Calculated properties

| crystal | system | functional | remark | result |
|---|---|---|---|---|
| SF4 on p(2×2)-O/Ru(0001), 0.25 ML O in hcp hollows | molecular adsorption, coverage 0.99 nm⁻² | r2SCAN+rVV10 | not checked against measurements; at best metastable, as a reacted form is lower in r2SCAN+rVV10; a bond of the surface opens | Ead (negative values indicate attraction to the surface) -0.93 eV |
| [Al(NMe2)3]2 adsorbed on hydroxylated α-Al2O3(0001), with 15.3 bridging OH per nm² | coverage 0.73 per nm², intact | rev-vdW-DF2//r2SCAN+rVV10 | not checked against measurements | Ead (negative values indicate attraction to the surface) -0.85 eV |
| AlCl3 adsorbed on bare In0.5Ga0.5As(110) | coverage 0.69 per nm², intact | r2SCAN+rVV10 | this method missed its lab check; the alloy is an ordered stand-in; counts from the monomer, though the vapour can be largely dimers | Ead (negative values indicate attraction to the surface) -2.18 eV |
| Hf(OiPr)4 adsorbed on TiN(111), with a full layer of O in the places of the next N | molecular adsorption, coverage 0.68 nm⁻² | rev-vdW-DF2 | not checked against measurements; an idealized termination; counts from the monomer, though the vapour can be largely dimers; at best metastable, as a reacted form is lower in r2SCAN+rVV10; a bond of the surface opens | Ead (negative values indicate attraction to the surface) -1.79 eV |
| cyclo[CH2CH2CH2CH2CHCH] adsorbed on Mo(111) | - | r2SCAN+rVV10//rev-vdW-DF2 | the same calculation in rev-vdW-DF2 missed its lab check | adsorption energy, with more negative values meaning stronger binding -1.91 eV; energy of formation from CH4(g) and H2(g) 4.00 eV |
| HBr on Si(110) terminated by one H atom per surface Si atom | molecular adsorption, coverage 0.80 nm⁻² | RPBE-D3//r2SCAN+rVV10 | not checked against measurements | Ead (negative values indicate attraction to the surface) -0.16 eV |
| SiHMe3 adsorbed on amorphous SiO2 with 4.1 OH per nm² | coverage 0.69 per nm², intact | RPBE-D3//r2SCAN+rVV10 | the same calculation in r2SCAN+rVV10 missed its lab check; one small patch, and a learned potential made the glass; the surface is metastable, as it has a lower form | Ead (negative values indicate attraction to the surface) -0.67 eV |
| Ti(OiPr)4 adsorbed on amorphous Si3N4 with 4.3 NH2 and 4.3 NH per nm² | coverage 0.43 per nm², intact | HSE06-D3//r2SCAN+rVV10 | not checked against measurements; partly dissociated, with a bond stretched by over 18%; one small patch, and a learned potential made the glass; the surface is metastable, as it has a lower form; a bond of the surface opens | Ead (negative values indicate attraction to the surface) -1.80 eV |
| H2Se adsorbed on hydroxylated monoclinic ZrO2(-111), with 4.5 bridging OH per nm² | coverage 0.75 per nm², intact | ωB97M-V//r2SCAN+rVV10 | not checked against measurements; at best metastable, as a reacted form is lower in r2SCAN+rVV10 | Ead (negative values indicate attraction to the surface) -0.67 eV |
| H2S adsorbed on zinc-blende ZnS(110), with one H2S for each top Zn, a third of them split into SH and H | molecular adsorption, coverage 0.82 nm⁻² | RPBE-D3//r2SCAN+rVV10 | not checked against measurements | Ead (negative values indicate attraction to the surface) -0.30 eV |
| SiH2Cl2 adsorbed on Si-terminated IrSi(011) (axes b < a < c) | - | RPBE//rev-vdW-DF2 | the same calculation in rev-vdW-DF2 missed its lab check; some starts fell apart, so it may be short-lived | adsorption energy, with more negative values meaning stronger binding 0.24 eV; formation energy taking HCl(g), SiH4(g) and H2(g) as reference states -1.18 eV |
| MoF6 adsorption complex on Si0.5Ge0.5(100)-(2x1) at an hydrogen coverage of one atom per dimer atom | molecular adsorption, coverage 0.82 nm⁻² | rev-vdW-DF2//r2SCAN+rVV10 | not checked against measurements; the gap nearly closes, so it's sensitive to the cell and method; one random arrangement of the alloy; at best metastable, as a reacted form is lower in r2SCAN+rVV10 | Ead (negative values indicate attraction to the surface) -0.59 eV |
| SiMe2Cl2 adsorbed on bare Ir(111) | molecular adsorption, coverage 0.98 nm⁻² | vdW-DF2 | the same calculation in r2SCAN+rVV10 missed its lab check; at best metastable, as a reacted form is lower in r2SCAN+rVV10 | Ead (negative values indicate attraction to the surface) -0.44 eV |
| NO on a free-standing MoS2 monolayer | molecular adsorption, coverage 0.72 nm⁻² | r2SCAN+rVV10 | not checked against measurements | Ead (negative values indicate attraction to the surface) -0.13 eV |
| Si2H6 adsorbed on Si-terminated tetragonal MoSi2(112) precovered with 12.1 O per nm² | 1.24 nm² cell | r2SCAN+rVV10//rev-vdW-DF2 | the same calculation in rev-vdW-DF2 missed its lab check on clean surfaces; the surface itself rearranges; the layer has a lower arrangement that the search missed; may include a further rebuilding of the surface | adsorption energy, with more negative values meaning stronger binding -0.62 eV |
| HBr(ads) on bare monoclinic-phase HfO2(-111) | molecular adsorption, coverage 0.76 nm⁻² | RPBE-D3//r2SCAN+rVV10 | not checked against measurements; at best metastable, as a reacted form is lower in r2SCAN+rVV10 | Ead (negative values indicate attraction to the surface) -0.36 eV |
| C2H4 on the bare surface of amorphous InGaZnO4 | molecular adsorption, coverage 0.86 nm⁻² | RPBE-D3//r2SCAN+rVV10 | not checked against measurements; one small patch, and a learned potential made the glass; a bond of the surface opens | Ead (negative values indicate attraction to the surface) -1.04 eV |
| SiCl4 adsorbed on bare GaP(110) | coverage 0.80 per nm², intact | HSE06-D3//r2SCAN+rVV10 | the same calculation in r2SCAN+rVV10 missed its lab check; at best metastable, as a reacted form is lower in r2SCAN+rVV10 | Ead (negative values indicate attraction to the surface) -0.69 eV |
| SiH4 on AlN(0001) with 75% of top Al sites capped by NH2 and 25% by NH3 | molecular adsorption, coverage 1.00 nm⁻² | RPBE-D3//r2SCAN+rVV10 | not checked against measurements; the slab has an unscreened polarization field | Ead (negative values indicate attraction to the surface) -0.23 eV |
| Si(OEt)4 adsorbed on bare rutile SnO2(110) | molecular adsorption, coverage 0.78 nm⁻² | rev-vdW-DF2//r2SCAN+rVV10 | not checked against measurements; depends on the slab's thickness; at best metastable, as a reacted form is lower in r2SCAN+rVV10 | Ead (negative values indicate attraction to the surface) -2.23 eV |
| HfCl4 adsorbed on Co(0001) bearing a monolayer H overlayer in fcc hollows | molecular adsorption, coverage 1.19 nm⁻² | r2SCAN+rVV10 | not checked against measurements | Ead (negative values indicate attraction to the surface) -0.48 eV |
| SiF3N(CH3)2 surface species on a NbSi2(10-12) slab with silicon termination | - | optB88-vdW//rev-vdW-DF2 | the same calculation in rev-vdW-DF2 missed its lab check | adsorption energy, with more negative values meaning stronger binding -0.66 eV; formation energy referenced to gas-phase CH4, NH3, SiH4, HF and H2 -3.44 eV |
| (3-dimethylaminopropyl)dimethylindium adsorbed on bare Cu(111) | molecular adsorption, coverage 1.14 nm⁻² | rev-vdW-DF2 | the same calculation in r2SCAN+rVV10 missed its lab check; partly dissociated, with a bond stretched by over 18%; at best metastable, as a reacted form is lower in r2SCAN+rVV10 | Ead (negative values indicate attraction to the surface) -0.99 eV |
| cyclo-[CH2CH2CH2CH2CH2] on Si-terminated NiSi2(111) | - | rev-vdW-DF2 | this method missed its lab check | adsorption energy, with more negative values meaning stronger binding -0.40 eV; energy of formation from CH4(g) and H2(g) 3.06 eV |